formula  space group  system  theory  remark  result
acetylacetone (enol) adsorbed on α-cristobalite SiO2(101) with 4.9 Si-CH3 per nm²  -  adsorbed without dissociation, 0.61/nm²  RPA@PBEsol//r2SCAN+rVV10  not checked against measurements; at best metastable, as a reacted form is lower in r2SCAN+rVV10  ΔE_ads (negative means binding) -0.30 eV
clean anatase TiO₂(101)  -  reaction Ti(hfac)4* + 4 H* (on O) → Ti vacancy holding 4 H + Ti(hfac)4(g) at a top Ti atom (originally bonded to 5 O), cell area 1.55 nm²  HSE06-D3(BJ)//r2SCAN+rVV10  not checked against measurements; a state may be metastable; crowded by its periodic images  ΔE_des of the etch product 1.85 eV
cubic In₂O₃  -  Mg–vacancy defect pair (Mg_{In}–Vac_{O}), ground-state structure at each charge state q  HSE06 hybrid DFT  not checked against measurements  V_rel (q = +2, EF = VBM) -1.0 Å^3; relaxation volume of the defect with charge +2, electron chemical potential at the CBM 10.9 Å^3
amorphous Ga2O3  -  O atom (bonded to 3 Ga; 3.69 Å from the defect) at an O vacancy holding one H (charge +1; as H on metal; the missing O was bonded to 3 Ga; nearest metals Ga at 1.8 Å, Ga at 2.0 Å, Ga at 2.3 Å, Ga at 3.1 Å and Ga at 3.2 Å)  HSE06 on r2SCAN geometries  such values missed their lab check; a learned potential made the glass  ¹⁷O quadrupolar coupling constant C_Q 5.53 MHz
reaction RhCl₃* + Zn* → RhCl₂* + ZnCl* on the Rh(111) surface  -  -  r2SCAN+rVV10//rev-vdW-DF2  this method puts whole depositions too far uphill; the slab's lower magnetic state isn't used  reaction energy with each species adsorbed separately -0.19 eV
amorphous In-Ga-Zn oxide (In:Ga:Zn = 5:1:6)  -  O atom (bonded to 2 In, 1 Ga and 1 Zn at 1.88 to 2.33 Å), defect-free, quenched sample 3  r2SCAN with semicore states  such values missed their lab check; a learned potential made the glass  ¹⁷O quadrupolar coupling constant C_Q -3.12 MHz
bare Ru(0001) surface  -  reaction [C2H3O2]* + TiCl4 → Cl* + [C2H3O2]TiCl3* at a full inhibitor layer of acetic acid (bound by AcOH → C2H3O2* + ½ H2; 7.6 per nm²), less one molecule per cell,, A = 1.57 nm², P = 10 Pa  transition-state theory on rev-vdW-DF2//r2SCAN+rVV10  not checked against measurements; from a constrained structure, not a true saddle; with estimated vibrations  Arrhenius activation energy referenced to the adsorbed state at 250 °C 0.53 eV; log10 of the forward rate constant from the adsorbed state (s⁻¹) at 250 °C 7.5; decadic logarithm of the reverse reaction rate constant, k in s⁻¹, at 250 °C 0.4; log10 of the forward turnover frequency in s⁻¹ at 250 °C, neglecting the reverse reaction 0.1
clean (010) face of orthorhombic NiSi (Pnma, shortest axis b)  -  surface Si atom (bonded to 4 Ni and Si, and to C of the adsorbate; level with the adsorbate-free surface's top heavy atom) beside intact adsorbed acetylacetone (enol), surface concentration Γ = 0.89 nm⁻²  RPBE ΔSCF on r2SCAN+rVV10 geometries  its lab check passed, but had no case like this; the thin slab distorts; the surface is metastable, as it has a lower form  EB(Si 2p3/2) (EF = 0, calibrated to one experimental line) 99.48 eV; XPS chemical shift of Si 2p3/2 from the substrate component -0.20 eV
amorphous Ta₂O₅ film surface with an areal OH density of 4.7/nm²  -  MoCl5 adsorbed on a full inhibitor layer of butylphosphonic acid (bound by BuPO3H2 + OH* → PC4H10O3* + H2O; 4.7 per nm²), A = 1.27 nm², P = 10 Pa  transition-state theory on rev-vdW-DF2//r2SCAN+rVV10  not checked against measurements; one patch of a glass that a learned potential made; the slab has a lower form; with estimated vibrations  log10 θeq of the intact molecule at 400 °C, neglecting reactions -9.5
HCl adsorbate on the silicon-terminated (112) face of tetragonal-phase MoSi₂  -  -  detailed balance with unit sticking on r2SCAN+rVV10//rev-vdW-DF2  the same calculation in rev-vdW-DF2 missed its lab check on binding energies  log₁₀ of the desorption rate coefficient in s⁻¹ at 200 °C 11.3; log₁₀ of the desorption rate coefficient in s⁻¹ at 300 °C 11.7; log₁₀ of the desorption rate coefficient in s⁻¹ at 400 °C 12.0
α-AlF₃(01-12) at its fivefold-coordinated site  -  reaction Al(NMe2)2* + F* + HNMe2(g) → Al(NMe2)3* + HF(g) at a top Al atom (originally bonded to 5 F), cell area 1.92 nm²  ωB97M-V//r2SCAN+rVV10  not checked against measurements; a state may be metastable  reaction energy of the ligand uptake step 1.28 eV
wurtzite GaN  P63mc  Co on Ga's site, net spin 5 μB at charge +1 and 4 μB at charge 0  DD-r2SCAN  -  mass-weighted atomic displacement between the relaxed +1 and 0 charge states 0.91 amu^½ Å; maximum displacement of any atom between the q = +1 and q = 0 geometries 0.05 angstrom